First-principles data

Q: What does PBEsol give for cassiterite (O2Sn) (under uniaxial strain of +1.6% in the [001] direction)?
A: The mean transverse strain is -0.577 %.

Task: estimate the PBE result for CaCu5-type Co5Gd (under uniaxial strain of -4.5% in the [0001] direction).
Answer: mean transverse strain 2.092 %

Q: What does PBE give for GeMgN2 (R-3m) (under uniaxial strain of -0.8% in the [0001] direction)?
A: The mean transverse strain is 0.073 %.

Q: What does PBEsol give for C4HfNbSi2 (P3m1) (under uniaxial strain of -1.5% in the [0001] direction)?
A: The mean transverse strain is 0.470 %.

Task: estimate the PBEsol result for CuBi (P63/mmc) (+3.6% uniaxial strain along [1-100]).
Answer: mean transverse strain -1.176 %

Task: estimate the PBEsol result for ordered Ga1.5Al0.5O3 (R3) (under uniaxial strain of -1.2% in the [1-100] direction).
Answer: mean transverse strain 0.362 %

Task: estimate the PBEsol result for CrF6Li2 (P4_2/mnm) (under uniaxial strain of +0.5% in the [001] direction).
Answer: mean transverse strain -0.103 %

Q: What does PBE give for MgMnGe (P4/nmm) (-2.25% uniaxial strain along [001])?
A: The mean transverse strain is 0.527 %.

Task: estimate the PBEsol result for BaTiNi2Sb2 (R3m) (+2% uniaxial strain along [0001]).
Answer: mean transverse strain -0.532 %

Q: What does PBEsol give for As2CoEuMn (I-4m2) (under uniaxial strain of -2.4% in the [110] direction)?
A: The mean transverse strain is 1.097 %.

Task: estimate the PBEsol result for ordered Mg0.5Cd0.5Te (P-4m2) (under uniaxial strain of +1.2% in the [001] direction).
Answer: mean transverse strain -0.474 %

Q: What does PBE+D3(BJ) give for MoS3SeW (P3m1) (under uniaxial strain of +1.5% in the [1-100] direction)?
A: The mean transverse strain is -0.260 %.

Task: estimate the PBE result for BiN4Sc2Ta (P-6m2) (under uniaxial strain of -1.5% in the [1-100] direction).
Answer: mean transverse strain 0.388 %

Q: What does PBE give for Zn7S2Se5 (R3m) (+2.25% uniaxial strain along [0001])?
A: The mean transverse strain is -0.510 %.

Q: What does PBE give for ordered Hf0.6Ti0.4N (R-3m) (under uniaxial strain of +2% in the [0001] direction)?
A: The mean transverse strain is -0.553 %.

Task: estimate the PBE result for rhombohedral BiFeO3 (R3c) (+1% uniaxial strain along [11-20]) (remark: not the ground state).
Answer: mean transverse strain -0.344 %

Q: What does PBEsol give for Co3PdPt2 (P4/mmm) (under uniaxial strain of -1.6% in the [110] direction)?
A: The mean transverse strain is 0.619 %.

Q: What does PBEsol give for AlN (under uniaxial strain of -1.5% in the [11-20] direction)?
A: The mean transverse strain is 0.374 %.

Task: estimate the r2SCAN result for KCdSb (P4/nmm) (+0.75% uniaxial strain along [110]).
Answer: mean transverse strain -0.210 %

Task: estimate the PBE result for Cu6Hg3As4S12 (R3) (+1% uniaxial strain along [0001]).
Answer: mean transverse strain -0.256 %

Task: estimate the PBEsol result for wurtzite MgO (under uniaxial strain of -0.8% in the [1-100] direction).
Answer: mean transverse strain 0.357 %

Task: estimate the rVV10 result for Au3Co2In3 (P3m1) (under uniaxial strain of +3% in the [0001] direction).
Answer: mean transverse strain -1.565 %

Task: estimate the PBEsol result for Al2F9Ga (P4/mmm) (under uniaxial strain of -0.5% in the [110] direction).
Answer: mean transverse strain 0.166 %

Task: estimate the PBEsol result for HfSiC2 (P3m1) (-2% uniaxial strain along [0001]).
Answer: mean transverse strain 0.690 %